| Compound | Symmetry | System | Theory | Remark | Result |
|---|---|---|---|---|---|
| MgCl2(10-14) | - | ligand transfer Cl* + CF3COOH → CF3COO* + HCl, which hands CF3COO to a top Mg atom (originally bonded to 5 Cl), 1.56 nm² cell | transition-state theory on rev-vdW-DF2//r2SCAN+rVV10 | r2SCAN+rVV10 missed its lab check on barriers; a lower path may exist; the products lie above the transition state | log10(rate/s⁻¹) per free site, from the gas at 1 Torr and 150 °C 3.8; log10(rate/s⁻¹) per free site, from the gas at 1 Torr and 250 °C 3.0; log10(rate/s⁻¹) per free site, from the gas at 1 Torr and 350 °C 2.5; log10 of the first-order rate constant in s⁻¹ for reaction of the adsorbed reactant at 150 °C 6.3; log10 of the first-order rate constant in s⁻¹ for reaction of the adsorbed reactant at 250 °C 7.5; log10 of the first-order rate constant in s⁻¹ for reaction of the adsorbed reactant at 350 °C 8.3 |
| 2H-MoTe2 (P63/mmc) with N on 6.25% of the Te sites (1.6×10²¹ cm⁻³) | - | bulk layered crystal, periodic array of neutral dopants, at the undoped r2SCAN+rVV10 lattice, no spin-orbit coupling | HSE06 on r2SCAN+rVV10 geometries | not checked against measurements | calculated second-lowest gap impurity band, mean position relative to the valence band maximum 1.51 eV; calculated lowest energy of the second-lowest impurity band in the forbidden gap, measured from the valence-band maximum 1.10 eV; calculated maximum energy of the second-lowest defect band in the gap above the VBM 1.64 eV; fractional occupancy of the second-lowest impurity band within the band gap 0.0 %; N character of the second-lowest impurity band in the band gap 0.0 %; N-neighbor share of the second-lowest in-gap impurity band 79 % |
| single Pt adatom on 1.5% biaxially tensile-strained Ir(111) | - | - | r2SCAN+rVV10 | the program warned about an electronic state | E_hcp − E_fcc 0.043 eV |
| inward diffusion of O at the Al/Ru-terminated RuAl(110) surface | - | the most weakly bound atom of an adsorbed layer of 10.5 O atoms/nm² (8 per cell), with the others left on the surface, from its most stable site on the surface to that up to 2.15 Å deep | RPBE + harmonic transition-state theory on rescaled rev-vdW-DF2 geometries and vibrations | not checked against measurements; the saddle leads to a state with another adatom moved | rate constant at 200 °C expressed as log₁₀(k/s⁻¹) -1.6; rate constant at 300 °C expressed as log₁₀(k/s⁻¹) 0.9; rate constant at 400 °C expressed as log₁₀(k/s⁻¹) 2.7 |
| decomposition of surface-bound HCHO to surface-bound CH₂ and O on Mo(110) with 12.5 coadsorbed CO per nm² | - | periodic surface cell of 1.12 square nanometres | optB88-vdW//rev-vdW-DF2 | not checked against measurements | ΔE of reaction with adsorbates at infinite separation -1.12 eV |
| CuAu-I ordered In₀.₅Ga₀.₅As | - | Mo-on-Ga substitution, alloy with ordered site occupancies, energetically preferred defect structure taken separately for each charge | DFT-r2SCAN | not checked against measurements | minimum principal component of the elastic dipole tensor, charge state +1, Fermi level at the valence band maximum (positive for expansion) -0.1 eV; intermediate principal value of the elastic dipole tensor (positive = expansive) for charge state +1, Fermi level at the VBM 2.9 eV; highest elastic dipole principal value for the defect with charge +1, Fermi level at the top of the valence band (expansion positive) 2.9 eV |
| Cl₂ on the hydroxylated (111) surface of cubic bixbyite In₂O₃, 3.4 bridging OH nm⁻² | - | coverage 0.56 × 10¹⁴ cm⁻², molecular state | RPBE-D3//r2SCAN+rVV10 | not checked against measurements; partly dissociated, with a bond stretched by over 18%; a bond of the surface opens | E_slab+ads − E_slab − E_ads,free -0.63 eV |
| AP-bilayer InTe of the GaSe type in AbbA CbbC stacking | - | sites labeled bottom to top, uppercase for anions and lowercase for cations | optB86b-vdW | not checked against measurements; sensitive to the choice of valence shells | relative energy with respect to AbbA BaaB stacking -10.39 meV per unit cell; perpendicular distance between facing atomic planes of neighbouring layers 3.147 Å |
| H-covered 4H-SiC(11-20) (bare starting surface, 11.2 H nm⁻²) | - | in-plane supercell area: 1.07 nm2 | r2SCAN+rVV10 | this method missed its lab check on level shifts | E_HOMO of the slab's top half (vs. vacuum level) -5.33 eV; LUMO level of the upper half of the slab relative to vacuum -2.94 eV |
| clean Si(100) p(2×2) with buckled dimers | - | reaction SiH2Cl2 → SiH2Cl* + Cl* (dissociative adsorption), computational cell spanning 1.18 nm^2 | transition-state theory on r2SCAN+rVV10 | this method missed its lab check on barriers; a barrierless path may exist | log10(r/s⁻¹) per free site from the gas at 1 Torr and 200 °C 4.3; log10(r/s⁻¹) per free site from the gas at 1 Torr and 300 °C 3.7; log10(r/s⁻¹) per free site from the gas at 1 Torr and 400 °C 3.3; log10 of the first-order rate constant in s⁻¹ for barrier crossing from the adsorbed state at 100 °C 11.0; log10 of the first-order rate constant in s⁻¹ for barrier crossing from the adsorbed state at 200 °C 11.2; log10 of the first-order rate constant in s⁻¹ for barrier crossing from the adsorbed state at 300 °C 11.3 |
| amorphous Ga-Zn-O with Ga:Zn = 5:1 | - | O atom (bonded to 2 Ga and 1 Zn at 1.83 to 1.96 Å), defect-free, melt-quenched sample 5 | r2SCAN with semicore states | such values missed their lab check; a learned potential made the glass | ¹⁷O C_Q 5.74 MHz |
| the transition state for diffusion of O into the Ni/Si-terminated NiSi(010) surface | - | axes b < a < c, the most weakly bound atom of an adsorbed layer of 5.2 O atoms/nm² (3 per cell), with the others left on the surface, between its most stable site up to 2.15 Å deep and that 2.15 to 4.3 Å deep | rev-vdW-DF2 | a whole plane shifted sideways, so it may depend on the slab's size; the saddle leads to a state with a displaced host atom | greatest distance moved by a host atom under the combined influence of the cell's O atoms 1.12 Å; substrate deformation energy per supercell caused by all its O atoms 3.47 eV |
| decomposition of SiH₂I₂* to SiHI₂* + H* over silicon-terminated Mo₃Si(110) with preadsorbed fluorine (14.8 atoms/nm²) | - | periodic surface cell of 1.35 square nanometres | optB88-vdW//rev-vdW-DF2 | not checked against measurements; the surface itself rearranges; the layer rearranges into a lower form than its reference; an adsorbed state may be short-lived; it may split as it lands; the layer rearranges into a higher form than its reference, and a lower one may exist; the layer has a lower arrangement that the search missed; may include a further rebuilding of the surface | ΔE of reaction with adsorbates at infinite separation 0.04 eV |
| rutile GeO₂ | P4₂/mnm | Ge vacancy defect, total magnetic moment 1 μB for q = -3 and 0 μB for q = -4 | HISS | - | generalised configuration coordinate offset ΔQ between the -3 and -4 charge states 2.41 amu^½ Å; largest single-atom relaxation between charge states -3 and -4 0.18 Å |
| TiO₂:Al,Mo (rutile, 2 Al_Ti + 1 Mo_Ti in 16 f.u.) | - | minimum-energy configuration among those examined, no residual stress, sp. gr. Cm, rutile parent-cell axes (a ≤ b) | r2SCAN+rVV10 | this method missed its lab check; functionals disagree on whether it's polar; the cell is polar, so this may be a frozen ferroelectric's response; undoped rutile TiO2 comes out much too soft | soft phonon frequency for polarization along a 49 cm-1; soft-mode frequency ωs in the b direction 49 cm-1; soft-mode frequency along the c axis 83 cm-1; soft-mode fraction of the ionic dielectric constant along a 0.15; soft-mode fraction of the ionic dielectric constant along b 0.15; soft-mode fraction of the ionic dielectric constant along c 0.18 |
| amorphous In-Ga-O with In:Ga = 2:1 | - | In atom (bonded to 5 O; 3.27 Å from the defect) at an O vacancy holding two H (charge 0; as two H on metals; the missing O was bonded to 1 In and 2 Ga; nearest metals Ga at 2.0 Å, Ga at 2.1 Å, In at 2.4 Å, In at 2.9 Å and Ga at 3.6 Å) | LAK on r2SCAN geometries | such values missed their lab check, which had only other elements; a learned potential made the glass | ¹¹⁵In nuclear quadrupole coupling constant (C_Q) 203 MHz |